PtCu6 (R-3m), (10-11) surface, 3.5 Å film by r²SCAN (remark: doubtful) → density of states N(E) averaged over approximately E$_F$ ± 0.2 eV 0.264 states/eV per atom
Ta4NbMo3 (Pmmm), neutral O interstitial, 32-atom cell, from the pure elements by GGA-PBEsol → formation energy -2.52 eV
Bi$_2$Sb$_4$S$_2$Te$_7$ (P3m1) by HSE12s → calculated widest DOS gap near the Fermi level E$_F$ 0.386 eV, calculated E$_{gap}$ (HOMO-LUMO) 0.386 eV
zirconium tantalum carbide (ZrTaC$_2$) (P4/nmm), (001) face, 9.1 Å thick layer by GGA-PBEsol → vacuum work function 3.34 eV
MgAg$_2$TeSe$_4$ (Imma), (110) face, 5.6 Å thick layer by HSE06 (remark: doubtful: it includes the strain energy of another functional's geometry) → surface formation energy 0.09 J/m²
rubidium nickel oxide (Rb$_3$NiO$_2$) (P4$_2$/mnm), substitutional cobalt impurity at the nickel site, 1/4 substitution by BEEF-vdW (remark: doubtful) → calculated widest DOS gap near the Fermi level E$_F$ 0.668 eV
CaRhSiN (P4/nmm), (100) face, 7.7 Å thick layer by r²SCAN (remark: doubtful) → density of states N(E) averaged over approximately E$_F$ ± 0.2 eV 0.231 states/eV per atom
Ir2Ni3Pt9Ag2 (I4/mmm) by GGA-PBEsol → V/N 14.3 Å³ per atom
Ga$_2$Al$_2$P$_3$As (P1), neutral gallium antisite on the phosphorus site (site 6 of 6), 32-atom supercell, referenced to the pure elements by GGA-PBEsol (remark: doubtful) → formation energy 3.40 eV
iron germanide (Fe$_{13}$Ge$_3$) (Pm-3m), substitutional zinc impurity at the germanium site, 1/6 substitution by r²SCAN → unit cell dimension a 5.773 Å, average distance from the dopant site to its 8 nearest neighbors 2.510 Å, relative change in volume per atom 0.358 %
Ti$_3$SiO$_8$ (P3m1) by BEEF-vdW (remark: doubtful: it includes the strain energy of another functional's geometry) → formation energy -2.98 eV per atom
sodium molybdenum chloride (Na$_3$MoCl$_6$) (P-31c), substitutional vanadium impurity at the molybdenum site, 1/4 substitution by HSE06 (remark: doubtful) → calculated widest DOS gap near the Fermi level E$_F$ 2.009 eV
V-Zn-Ga compound VZn$_2$Ga (P4/mmm), neutral vanadium antisite on the zinc site, 32-atom supercell, referenced to the pure elements by PET-OMat-S (machine-learned potential) → formation energy 0.62 eV
Sr$_3$Zn$_3$Si$_2$Ge (R32) by r²SCAN → D$_{calc}$ 4.484 g cm⁻³, average nearest-neighbor distance ⟨d$_{NN}$⟩ 2.747 Å, unit cell dimension a 7.357 Å, c lattice constant 13.93 Å, mean Si–neighbor distance (3 nearest neighbors) 2.435 Å, mean Ge–neighbor distance (3 nearest neighbors) 2.487 Å
La2Ni2O5 (P42/m) by r2SCAN0 → V/N 13.0 Å³ per atom
Ca-Au-Ga compound Ca$_3$Au$_2$Ga$_7$ (C2/m), substitutional yttrium impurity at the calcium site (16-fold site), 1/9 substitution by HSE06 → substitution energy E$_{sub}$ -0.68 eV
AgBiF5 (C2/c), Au substituting for Ag, 1 in 4 by GGA-PBEsol → density of states N(E) averaged over approximately E$_F$ ± 0.4 eV 0.214 states/eV per atom
InGa3Al3N7 (R3m), neutral Ga vacancy (site 2 of 3), 42-atom cell, from the pure elements by r2SCAN+rVV10 → formation energy 7.43 eV
BaPt4B4 (I4/m), (001) surface, 3.5 Å film by r²SCAN → vacuum work function 3.64 eV
Pt-Cu-Al compound Pt$_2$CuAl$_3$ (P-4m2), substitutional cadmium impurity at the aluminum site (next to 4 Pt), 1/12 substitution by GGA-PBEsol → substitution energy E$_{sub}$ 1.33 eV
MgHgS2 (Pmc21), (010) surface, 21.0 Å film by vdW-DF (remark: doubtful: it includes the strain energy of another functional's geometry) → surface formation energy 0.38 J/m²
Zr4PdAg (P4/mmm) by SevenNet-l3i5 (machine-learned potential) → elastic stiffness c44 31.76 GPa, Poisson's ratio (Voigt–Reuss–Hill average) 0.387, polycrystalline longitudinal elastic wave velocity v$_l$ 4.244 km/s, polycrystalline transverse sound velocity 1.821 km/s, elastic Debye temperature θ$_D$ 222.2 K
CdIn$_2$GeAs$_4$ (I-42m) by GGA-PBEsol → G$_{VRH}$ 27.75 GPa, Young's modulus E in the Hill approximation 71.99 GPa, elastic stiffness c11 84.73 GPa, elastic stiffness c12 46.45 GPa, elastic stiffness c13 47.38 GPa, elastic stiffness c33 80.39 GPa
niobium tin sulfide (NbSn$_2$S$_6$) (P-31m), freestanding sheet, layer count 3 by mBEEF → density of states N(E) averaged over approximately E$_F$ ± 0.2 eV 0.213 states/eV per atom